First-principles data

Mg/Zr co-substituted wurtzite AlN with cation-site fractions of 16.7% Mg and 16.7% Zr, (0001) film, 0% biaxial strain, Al32Mg8Zr8N48 SQS cell, homogeneous polarization switching via the h-BN-like structure by r2SCAN+rVV10 → volume per cation site (at the transition state) 20.69 Å³, c/a ratio (at the transition state) 1.401, calculated band gap (at the transition state) 1.0 eV
the gas-phase ion-pair formation e⁻ + GeMe3(NiPr2) → GeMe2(NiPr2)⁺ + CH3⁻ + e⁻ by r2SCAN-D4//ωB97X-D3(BJ) (remark: not checked against measurements) → thermochemical threshold energy at 0 K 8.62 eV
IGZO (ZnInGaO4) (R3m), beryllium at the gallium position, modeled as ordered, q = +1 defects at 1E20/cm³, no phonon scattering by electrons or holes by HSE06 (partly with r2SCAN force constants) + T-matrix and Boltzmann transport (remark: the same calculation in r2SCAN missed its lab check on dopants that give free carriers; the defect's scattering is probably a little low; the real, disordered material conducts heat much less well) → lattice thermal conductivity at 300 K (perpendicular to c) 20.5 W/(m K), lattice thermal conductivity at 300 K (along c) 14.3 W/(m K)
Si0.5Ge0.5(100)-(2×1), with one Cl on each dimer atom, surface Si atom (bonded to Cl and 2 Si, and to C of the adsorbate; 2.0 Å below the adsorbate-free surface's top heavy atom) beside reacted C2H4 (inserted into a surface Ge-Si bond), coverage 0.82 per nm² by r2SCAN+rVV10 (remark: one random arrangement of the alloy; other products may be lower) → bond length Si-Cl 2.05 Å, shortest bond length Si-Si 2.35 Å, longest bond length Si-Si 2.36 Å, bond length Si-C (to the adsorbate) 1.88 Å
Fd-3m diamond doped to a level of 2.8×10²¹/cm³ by replacing 1.56% of its C with Sb, neutral dopants in a periodic supercell, undoped r2SCAN lattice parameters, without SOC by HSE06 on r2SCAN geometries (remark: not checked against measurements) → shift on doping of the lowest level into which the conduction band edge splits -0.421 eV, spectral weight of the lowest level into which the conduction band edge splits 46 %, shift on doping of the second-lowest level into which the conduction band edge splits -0.120 eV, spectral weight of the second-lowest level into which the conduction band edge splits 49 %
titanium(III) nitride (TiN) (Fm-3m), ordered substitutional alloy with V occupying 1/8 of the Ti sites, neutral Ti7VN8 cell of symmetry Fm-3m, in tension along [100], other stresses relaxed by r2SCAN (remark: not checked against measurements; earlier instabilities weren't tested; the pure host has one before its peak; too small to tell from the k-mesh's error) → change in the ideal tensile strength from the pure host's -0.1 %
the gas-phase dissociative electron attachment e⁻ + LaH(iPr)2 → La(iPr)2 + H⁻ by CCSD(T)//ωB97X-D3(BJ) (remark: not checked against measurements) → thermochemical threshold energy at 0 K 2.21 eV
α-quartz silicon(IV) oxide (P3_221), germanium–sodium complex (Ge_{Si}–Na_{i}), total spin moment of 1 μB in the 0 charge state and 0 μB in the -1 charge state, with a metastable structure in the -1 charge state by HISS + one-dimensional multiphonon theory with HSE06 coupling (remark: one charge is never the lowest (negative U); such values missed their lab check badly, and real capture can be far faster) → direct multiphonon capture cross-section at 300 K (electron capture at charge 0) 1e-14 cm²